Relaxed structures from a DFT study of S on O's site next to Ti on Hf's site in HfO2 (P21/c); on the O site with 3 Hf at 2.04 to 2.14 Å

They can include metastable forms, forms that only their symmetry keeps from distorting, and reference structures, such as a clean host or a free molecule. Many lattices were held, and may come from another functional. Learned potentials proposed many of the starting structures, and made any amorphous part.

A supercell with the defect (47 Hf, 95 O, 1 S and 1 Ti atoms, charge +2), relaxed in r2SCAN:
144
Lattice="-4.2489 10.3633 -5.2169 4.2489 10.3633 5.2169 11.0918 -5.1816 -5.2374" pbc="T T T"
Ti 7.401 5.318 -8.84
O 6.097 6.471 -7.987
O 6.651 8.996 -7.751
O 6.657 3.885 -7.719
O 8.45 6.106 -7.241
O 8.499 11.219 -7.065
O 8.465 0.876 -7.035
O 3.356 6.068 -7.038
Hf 5.1 10.141 -6.761
Hf 5.03 4.96 -6.718
Hf 7.291 2.377 -6.306
Hf 7.311 7.549 -6.334
Hf 2.194 7.582 -6.328
O 9.045 -1.729 -6.062
O 9.007 3.51 -6.088
O -1.145 8.529 -6.088
O 3.877 3.474 -6.003
O 9.011 8.645 -6.022
O 3.906 8.656 -6.031
O 10.843 1.266 -5.368
O 5.739 6.437 -5.353
O 10.839 6.438 -5.352
O 5.739 11.617 -5.357
O 0.759 11.673 -5.366
O 10.972 -3.875 -5.281
O 5.733 1.254 -5.342
O 0.622 6.45 -5.33
O 10.854 11.613 -5.343
O 6.204 3.913 -5.111
O 1.107 9.123 -5.102
O 6.228 9.094 -5.125
S -1.646 10.847 -4.659
O 8.059 1.724 -4.453
O 8.087 6.832 -4.493
O 8.049 12.049 -4.459
O 2.947 6.885 -4.434
O 2.986 12.081 -4.413
Hf 9.752 -2.358 -4.164
Hf 9.775 2.806 -4.153
Hf -0.404 7.902 -4.182
Hf 4.647 2.779 -4.13
Hf 4.667 7.975 -4.143
Hf 9.762 7.989 -4.144
Hf 9.726 13.146 -4.147
Hf -0.309 13.208 -4.106
Hf 4.683 13.178 -4.14
Hf 6.871 0.217 -3.718
Hf 12.003 0.202 -3.722
Hf 1.787 5.392 -3.716
Hf 6.871 5.384 -3.705
Hf 11.997 5.388 -3.697
Hf 1.809 10.585 -3.71
Hf 6.863 10.567 -3.713
Hf 11.963 10.587 -3.716
Hf 6.866 15.765 -3.718
O -1.675 9.641 -3.486
O 8.592 -0.868 -3.441
O 3.439 4.243 -3.358
O 8.583 4.288 -3.422
O 3.47 9.46 -3.408
O 8.572 9.461 -3.414
O 3.489 14.686 -3.422
O 8.577 14.654 -3.408
O 10.437 1.323 -2.76
O 5.316 1.325 -2.741
O 0.207 6.495 -2.742
O 5.284 6.485 -2.728
O 10.434 6.521 -2.737
O 0.218 11.704 -2.711
O 5.302 11.683 -2.731
O 10.409 11.723 -2.726
O 5.3 16.888 -2.727
O 5.787 -1.313 -2.501
O 5.781 3.846 -2.494
O 10.908 3.845 -2.523
O 0.648 3.862 -2.546
O 0.567 9.027 -2.513
O 5.788 9.012 -2.506
O 10.905 9.047 -2.516
O 0.704 14.22 -2.501
O 5.799 14.21 -2.516
O 2.523 1.021 -1.871
O 7.657 0.888 -1.846
O 2.493 6.028 -1.8
O 7.633 6.079 -1.838
O 12.745 6.054 -1.807
O 2.502 11.215 -1.801
O 7.628 11.253 -1.843
O 2.483 16.39 -1.776
Hf 4.201 -0.191 -1.519
Hf 4.208 4.948 -1.51
Hf -0.926 5.001 -1.538
Hf 9.348 4.975 -1.539
Hf 4.224 10.135 -1.522
Hf 9.324 10.146 -1.533
Hf -0.895 10.198 -1.478
Hf -0.889 15.314 -1.516
Hf 4.232 15.328 -1.545
Hf 1.231 2.478 -1.21
Hf 6.503 2.377 -1.128
Hf 11.554 2.364 -1.122
Hf 1.319 7.558 -1.096
Hf 6.439 7.552 -1.095
Hf 11.544 7.561 -1.107
Hf 1.34 12.734 -1.082
Hf 6.429 12.725 -1.106
Hf 1.33 17.916 -1.083
O 13.281 3.445 -0.834
O 8.179 3.492 -0.798
O 3.025 8.642 -0.801
O 8.141 8.667 -0.791
O 3.05 13.813 -0.831
O 2.988 3.394 -0.686
O 4.871 6.437 -0.119
O 9.982 6.447 -0.123
O 4.857 11.622 -0.117
O 0.267 3.928 0.086
O 5.372 3.947 0.115
O 10.504 3.927 0.087
O 0.245 9.112 0.112
O 5.344 9.105 0.118
O 10.478 9.103 0.098
O 0.239 14.282 0.109
O 5.354 14.3 0.091
O 0.184 19.512 0.186
O 2.082 6.87 0.789
O 7.187 6.919 0.806
O 12.314 6.891 0.774
O 2.058 12.087 0.803
O 7.187 12.053 0.761
O 2.043 17.343 0.861
Hf 3.765 13.182 1.047
Hf 3.786 7.983 1.09
Hf 8.899 8.012 1.09
Hf 6.034 5.428 1.525
Hf 5.994 10.588 1.508
O 2.579 4.17 1.833
O 2.623 9.488 1.827
O 7.706 9.511 1.821
O 2.607 14.71 1.772
O 4.434 6.514 2.494
O 4.403 11.712 2.493
O 4.935 9.048 2.766
Hf 3.358 10.15 3.72
